Formula	Symmetry	System	Method	Remark	Result
bare Mo(110)	-	reaction C4H7O* + H2 → butanal + H* at a full inhibitor layer of butanal (bound by butanal → C4H7O* + ½ H2; 5.9 per nm²), 1.54 nm² cell, gas at 10 Pa	transition-state theory on r2SCAN+rVV10	this method missed its lab check on layers' densities and losses; a lower path may exist; the loss may only thin the layer; the reference surface relaxed to a lower form; the saddle may be that of another motion	log10 of the net rate per site in s⁻¹ at 150 °C, ignoring competing reactions -6.8; log10 of the net rate per site in s⁻¹ at 250 °C, ignoring competing reactions -4.7; log10 of the net rate per site in s⁻¹ at 350 °C, ignoring competing reactions -3.4; log10 of the net rate per site in s⁻¹ at 450 °C, ignoring competing reactions -2.3
cyclo[CH(SiH2)CHCHCHCH] adsorbed on Si-terminated C49-TiSi2(021) (axes a < c < b)	-	-	rev-vdW-DF2	-	Bader net charge Q_ads -2.50 e; ΔWF on adsorption, 1.36 nm² per adsorbate -0.53 eV; upper end of the adsorbate's harmonic vibrational spectrum 2951 cm⁻¹
W5Si3	I4/mcm	interstitial N	RPBE + defect scattering theory	not checked against measurements; spin-orbit coupling would change it	direction-averaged residual resistivity per atomic percent in the dilute limit 40.8 μΩ cm per at.%
interstitial O in amorphous In-Ga-Zn-O with an In:Ga:Zn atomic ratio of 3:2:1	-	at a site where it relaxes in charge state 0 to a peroxide ion, with O–In bonds of 2.12 and 2.18 Å on one O and 2.19 and 2.25 Å on the other	DD-PBE0	a learned potential made the glass; not checked against measurements, and a related check on crystals missed; a single hole may be bound too weakly; one site in one model; includes a lasting rearrangement of the glass	effective U of the defect -0.76 eV
Ni(111) with adsorbed BCl3	-	-	optB88-vdW//rev-vdW-DF2	the same calculation in rev-vdW-DF2 missed its lab check	E_ads (negative if bound) -1.09 eV; energy of formation from HCl(g), BH3(g) and H2(g) -3.52 eV
amorphous oxide with a metal composition of In:Ga:Zn = 2:1:1	-	In atom (bonded to 5 O; 3.50 Å from the defect) at an O vacancy holding two H (charge 0; as two H on metals; the missing O was bonded to 2 In and 2 Zn; nearest metals Zn at 2.0 Å, In at 2.1 Å, In at 2.2 Å, Zn at 2.5 Å and Zn at 3.4 Å)	LAK on r2SCAN geometries	such values missed their lab check, which had only other elements; a learned potential made the glass; the sign means little, as η is near 1	C_Q (e²qQ/h) of ¹¹⁵In -160 MHz
helium–copper neutral-atom pair in isolation	-	lowest state found, referenced to the free atoms	scalar-relativistic CCSD(T)	not checked against measurements	interaction energy ΔE_int at 0.25 Å 773.8 eV; interaction energy ΔE_int at 0.3 Å 497.5 eV; interaction energy ΔE_int at 0.35 Å 333.0 eV; interaction energy ΔE_int at 0.4 Å 231.4 eV; interaction energy ΔE_int at 0.45 Å 166.2 eV; interaction energy ΔE_int at 0.5 Å 122.6 eV
bare WC(0001), ending in W	-	reaction Ru(EtCp)2 → C14H17Ru* + H* (by C-H scission; Ru(EtCp)2 = bis(ethylcyclopentadienyl)ruthenium), 0.88 nm² slab cell, gas phase at 10 Pa	transition-state theory on rev-vdW-DF2//r2SCAN+rVV10	this method missed its lab check on sticking probabilities; crowded by its periodic images; the adsorbed molecule has a nearly broken bond	log10 of the net rate per site in s⁻¹ at 150 °C, ignoring competing reactions 4.2; log10 of the net rate per site in s⁻¹ at 250 °C, ignoring competing reactions 4.1; log10 of the net rate per site in s⁻¹ at 350 °C, ignoring competing reactions 4.1; log10 of the net rate per site in s⁻¹ at 450 °C, ignoring competing reactions 4.1
amorphous oxide with a metal composition of In:Ga:Zn = 5:1:6	-	O atom (of a hydroxyl; neighbours In at 2.15 Å (which has 5 O), In at 2.20 Å (6 O), Zn at 2.27 Å (5 O); H at 0.973 Å; 0.97 Å from the defect) at interstitial H (charge +1; as a hydroxyl; nearest metals Zn at 2.3 Å, In at 2.4 Å, In at 2.5 Å, Zn at 2.6 Å and In at 3.0 Å)	r²SCAN	not checked against measurements; a learned potential made the glass; without the cell's charged background, about 0.2 eV higher per unit of positive charge; with the core hole its sign may differ	initial-state O 1s core-level binding energy shift relative to the O average in the defect-free film 0.93 eV; initial-state oxygen 1s core-electron binding energy minus that of the same atom without the defect 1.61 eV
Si	-	Y substitutional, charge 0, spin 1/2, about C1 symmetry, nucleus: Si with 4 Si at 2.32 to 2.37 Å, 2.32 Å from the atom with the most spin	HSE06	sensitive to the k-mesh; the isotropic part lacks core polarization	isotropic ²⁹Si hyperfine parameter A_iso -30.9 MHz; anisotropic ²⁹Si hyperfine constant b (A∥ = a + 2b) -2.84 MHz
Ca3Ga5	Cmcm	r2SCAN-relaxed structure, a < b < c	r2SCAN + Boltzmann transport with a constant relaxation time	this method missed its lab check on Hall coefficients for a constant mean free path; so anisotropic that a polycrystal's value can lie far from the mean	weak-field ordinary Hall coefficient at 295 K with the magnetic field along the a axis -3.60 ×10⁻¹⁰ m³/C; low-field Hall coefficient R0 for H ∥ b at T = 295 K 7.18 ×10⁻¹⁰ m³/C; ordinary part of the weak-field Hall coefficient at 295 K for H//c (RH < 0 if electron-like) 10.3 ×10⁻¹⁰ m³/C; orientationally averaged weak-field ordinary Hall coefficient at 295 K 4.63 ×10⁻¹⁰ m³/C
adsorbed CN on the Ni-terminated (100) surface of δ-Ni2Si (axis convention b < a < c)	-	-	rev-vdW-DF2	this method missed its lab check	energy of formation from CH4(g), NH3(g) and H2(g) 1.95 eV
gaseous AlH3(PH3)	-	name: trihydrido(phosphine)aluminium	binary-encounter-Bethe (BEB) theory on Hartree-Fock orbitals with an ωB97M-V threshold	not checked against measurements	σ_max (total electron-impact ionization) 9.44 Å²; electron impact energy at maximum σ_ion 57 eV
InP	-	O-for-P substitution, +1 charge state, 1 × 10²⁰ defects per cm³, excluding phonon scattering by free carriers	PBEsol (partly with r2SCAN force constants) + T-matrix and Boltzmann transport	the same calculation in r2SCAN missed its lab check on dopants that give free carriers; the defect's scattering is probably a little low; the change in the bonds probably reaches beyond the atoms calculated	average inverse phonon lifetime due to defects at 0.5 THz 0.0053 ns⁻¹; average inverse phonon lifetime due to defects at 1 THz 0.32 ns⁻¹; average inverse phonon lifetime due to defects at 1.5 THz 5.7 ns⁻¹; average inverse phonon lifetime due to defects at 2 THz 46 ns⁻¹; average inverse phonon lifetime due to defects at 3 THz 10 ns⁻¹
HfZrO4	Pc	Al on Hf's site, polar orthorhombic phase, Hf and Zr in alternate (001) planes, charge 0, spin 1/2, about C1 symmetry, nucleus: Hf with 7 O at 2.01 to 2.44 Å, 2.44 Å from the atom with the most spin	r2SCAN on HSE06 geometries	a lower, rearranged state exists	spin density integrated over the atom's Voronoi cell -0.008 electrons
gaseous ReI3⁻	-	sextet, anion of: rhenium triiodide	ωB97X-D3(BJ)	-	zero point energy (ZPE) 0.038 eV
monoclinic HfO2	P21/c	Cr on Hf's site, charge -1, spin 3/2, about C1 symmetry, nucleus: Cr with 6 O at 1.92 to 2.23 Å, part of the defect and with the most spin	HSE06	transition-metal guests' couplings missed their lab check; the orbital term is left out, and may be large	⁵³Cr principal hyperfine coupling constant (smallest in magnitude) 29.4 MHz; middle ⁵³Cr hyperfine tensor eigenvalue (ordered by absolute value) 32.5 MHz; ⁵³Cr A-tensor principal component of largest magnitude 33.4 MHz; core spin-polarisation contribution to the ⁵³Cr Fermi contact term 55.7 MHz
am-Al2O3 with 7.2 F per nm² of surface	-	ligand transfer F* + Si(CH3)4 → CH3* + SiF(CH3)3, which hands CH3 to a top Al atom (originally bonded to 2 O and 2 F), periodic surface cell, 1.11 nm² in area	r2SCAN+rVV10	one patch of a glass that a learned potential made; the product has a lower form; the surface is metastable, as it has a lower form	d_C-Al (new bond, product) 1.94 Å
low-density amorphous InGaZnO4 (5.53 g/cm³)	-	O atom (neighbours Zn at 1.93 Å (which has 4 O), Zn at 2.01 Å (4 O), In at 2.17 Å (5 O), In at 2.43 Å (5 O)), quenched structure 1, no defects, broadening of 1 eV, energy axis shifted so the ZnO peak matches experiment	LAK with a full core hole on r2SCAN geometries	not checked against measurements; a learned potential made the glass	O K-edge absorption cross section at the 1st of 2 peaks 0.93 Mb; absolute height of the 2nd of 2 peaks in the oxygen K-edge absorption spectrum 0.54 Mb
one Ta atom on free-standing monolayer h-BN with a six-atom hole (one ring) whose 6 rim atoms each carry one H	-	at its deepest site	r2SCAN+rVV10	a lower state that displaces an atom of the sheet isn't counted	closest Ta–N distance 2.28 Å
elementary step HI* → H* + I* on the Al-terminated (110) surface of γ-phase TiAl	-	-	r2SCAN+rVV10//rev-vdW-DF2	not checked against measurements; the slab's lower magnetic state isn't used	reaction energy for separately adsorbed reactants and products -1.87 eV
4H-SiC	-	Mg-for-Si substitution complexed with a C monovacancy, 4H polytype, charge -1, spin 1/2, on the hexagonal site of C and the quasi-cubic site of Si, about Cs symmetry, nucleus: Si with 4 C at 1.88 to 1.89 Å, 6.26 Å from the atom with the most spin, mean of 2 alike	DD-PBE0 on HSE06 geometries	-	spin density integrated over the atom's Voronoi cell 0.010 electrons
α-quartz SiO2	P3_221	F-for-O substitution complexed with a Si monovacancy, charge state -2, C1 symmetry	r²SCAN	-	bond length r(F–Si) in the defect centre 1.566 Å; total spin magnetic moment 1 μ_B
amorphous HfOF2	-	reaction HfBr2* + F* + HBr(g) → HfBr3* + HF(g) at a top Hf atom (originally bonded to 6 F), 1.39 nm² cell	HSE06-D3(BJ)//r2SCAN+rVV10	not checked against measurements; a state may be metastable; one site of one small amorphous model	energy of reaction for ligand uptake 0.24 eV